Calculated properties

a parallel bilayer of BN in Ab Ab stacking, at -2% biaxial strain, sites lettered from the bottom, anions in capitals
functional: HSE06-D3(BJ) on r2SCAN+rVV10 geometries
remark: not checked against measurements; sensitive to the layer spacing, which this method didn't relax
energy relative to Ab Bc stacking: 21.12 meV per unit cell